DFT results

* HgIn4As4S (R3m), in the unit cell of HgIn4As4Se: DFT-HSE06 theoretical band gap 0.21 eV
* Cs3SbO4 (Imm2): DFT-r2SCAN electron band mass 0.44 m₀